Calculated properties

DFT-PBE predicts that Zn2MgS2Se in #156 has a lowest zone-center optical phonon frequency (negative if imaginary) of 54.02 cm^-1 and an average ε_∞ of 5.573.

DFT-PBE gives K2Pb2Si2O7 in P-3 a lowest zone-center optical phonon frequency (negative if imaginary) of 48.20 cm^-1.

DFT-PBEsol predicts that AlInO3 in #161 has a lowest zone-center optical phonon frequency (negative if imaginary) of 145.8 cm^-1 and an average ε_∞ of 4.191.

DFT-PBEsol gives Sn2Si3C2Ge3 in R3m a lowest zone-center optical phonon frequency (negative if imaginary) of 33.62 cm^-1.

PET-OMAD-S+D3(BJ) (machine-learned potential) predicts that SnHfS2Se2 in #6 has a lowest zone-center optical phonon frequency (negative if imaginary) of 53.11 cm^-1.

PET-OMat-S (machine-learned potential) gives CrTi2N3 in #71 a lowest zone-center optical phonon frequency (negative if imaginary) of 84.94 cm^-1.

PET-MAD-S 1.6 (machine-learned potential) gives SnSi3CGe3 in #8 a lowest zone-center optical phonon frequency (negative if imaginary) of 85.27 cm^-1.

PET-OMAD-S+D3(BJ) (machine-learned potential) predicts that Zr2Hf2S5Se3 in #8 has a lowest zone-center optical phonon frequency (negative if imaginary) of 49.49 cm^-1.